First-principles data

formula & space group & system & functional & remark & result \\
\hline
GaI$_{2}$ & C2/m & neutral gallium vacancy, 24 atoms/cell & rVV10 & doubtful & cell spin magnetic moment 0.486 μ_B; maximum spin magnetic moment on a single atom 0.061 μ_B \\
Ag3In2GaSe6 & C2 & Pb substituting for In (site 1 of 3), 1 in 4 & LMBJ & doubtful & cell spin magnetic moment 1 μ_B \\
stannite Cu2CdGeSe4 & I-42m & Cr substituting for Cd, 1 in 4 & GGA-PBEsol & - & cell spin magnetic moment 3.902 μ_B; maximum spin magnetic moment on a single atom 3.401 μ_B \\
AgCo2GaF8 & Cmmm & Pb substituting for Ag, 1 in 4 & vdW-DF2 & not the ground state & cell spin magnetic moment 23 μ_B; maximum spin magnetic moment on a single atom 2.612 μ_B \\
HfZrSn$_{2}$S$_{8}$ & P2/m & neutral copper interstitial, 24 atoms/cell & SCAN+rVV10 & doubtful & cell spin magnetic moment 0.406 μ_B; maximum spin magnetic moment on a single atom 0.055 μ_B \\
Ni3Ge & P63/mmc & neutral Ni-on-Ge antisite, 24-atom cell & r²SCAN+rVV10 & doubtful & cell spin magnetic moment 3.306 μ_B \\
Sc$_{4}$InAlN$_{6}$ & P3m1 & carbon dopant on a nitrogen site (site 1 of 6), substitution level 1/24 & r²SCAN & doubtful & cell spin magnetic moment 0.191 μ_B; maximum spin magnetic moment on a single atom 0.068 μ_B \\
β-CaB$_{2}$H$_{8}$ & P4$_{2}$/m & neutral hydrogen vacancy (site 3 of 3), 44 atoms/cell & GGA-PBEsol & - & cell spin magnetic moment 1 μ_B; maximum spin magnetic moment on a single atom 0.110 μ_B \\
NaScIn2Cl6 & R3 & neutral In vacancy (site 1 of 2), 30-atom cell & TASK & - & cell spin magnetic moment 1 μ_B; maximum spin magnetic moment on a single atom 0.449 μ_B \\
Cu2Al2STe3 & C2 & Cl substituting for S, 1 in 4 & B3LYP & doubtful & cell spin magnetic moment 0.500 μ_B; maximum spin magnetic moment on a single atom 0.067 μ_B \\
Na$_{2}$SrSnCl$_{6}$ & R3 & calcium dopant on a sodium site (site 1 of 2), substitution level 1/8 & r²SCAN & - & cell spin magnetic moment 1 μ_B; maximum spin magnetic moment on a single atom 0.121 μ_B \\
KPtO$_{6}$I & P312 & nitrogen dopant on an oxygen site, substitution level 1/18 & GGA-PBEsol & - & cell spin magnetic moment 1 μ_B; maximum spin magnetic moment on a single atom 0.538 μ_B \\
Ca$_{3}$SbBr$_{3}$ & Pm-3m & tin dopant on an antimony site, substitution level 1/4 & SCAN0 & doubtful & cell spin magnetic moment 0.250 μ_B; maximum spin magnetic moment on a single atom 0.083 μ_B \\
AgGaGeSe$_{4}$ & I-4 & nickel dopant on a gallium site, substitution level 1/5 & PBEsol+U & - & cell spin magnetic moment 2.999 μ_B; maximum spin magnetic moment on a single atom 1.428 μ_B \\
LiAgAl$_{2}$Se$_{4}$ & I-4 & tin dopant on an aluminum site (site 2 of 2), substitution level 1/8 & GGA-PBEsol & doubtful & cell spin magnetic moment 0.096 μ_B; maximum spin magnetic moment on a single atom 0.016 μ_B \\
MnCl2Br2 & P-1 & Re substituting for Mn, 1 in 6 & rVV10 & - & cell spin magnetic moment 18 μ_B; maximum spin magnetic moment on a single atom 2.907 μ_B \\
zinc-blende InP & F-43m & Se substituting for In, 1 in 16 & MS-B86bl & - & cell spin magnetic moment 1 μ_B; maximum spin magnetic moment on a single atom 0.222 μ_B \\
YSeF & P63/mmc & Bi substituting for Se, 1 in 18 & DD-r²SCANH & - & cell spin magnetic moment 1 μ_B; maximum spin magnetic moment on a single atom 0.338 μ_B \\
RhPtPd$_{6}$ & P4/mmm & cobalt dopant on a palladium site (next to 8 Pd, 2 Pt and 2 Rh), substitution level 1/24 & r²SCAN & doubtful & cell spin magnetic moment 17.14 μ_B \\
Li$_{2}$UMo$_{2}$O$_{10}$ & P-1 & fluorine dopant on an oxygen site (site 4 of 5), 10% F substitution & r²SCAN & - & cell spin magnetic moment 1 μ_B; maximum spin magnetic moment on a single atom 0.505 μ_B \\
γ-InSe & R3m & tantalum dopant on a selenium site (site 2 of 2), substitution level 1/14 & LC-ωPBE & - & cell spin magnetic moment 1 μ_B; maximum spin magnetic moment on a single atom 0.698 μ_B \\
Ti3Pt2NiSi3 & Imm2 & neutral Ti-on-Pt antisite, 36-atom cell & r²SCAN+rVV10 & - & cell spin magnetic moment 4 μ_B; maximum spin magnetic moment on a single atom 1.229 μ_B \\
Li$_{2}$MnSnSe$_{4}$ & I-4 & chromium dopant on a manganese site, substitution level 1/4 & GGA-PBEsol & - & cell spin magnetic moment 1 μ_B; maximum spin magnetic moment on a single atom 4.139 μ_B \\
Al$_{7}$P$_{6}$As & R3m & neutral aluminum vacancy (site 7 of 7), 56 atoms/cell & r²SCAN+rVV10 & doubtful: the moment doesn't fit the electron count, so bands are partly filled on this k-mesh & cell spin magnetic moment 1.222 μ_B; maximum spin magnetic moment on a single atom 0.388 μ_B \\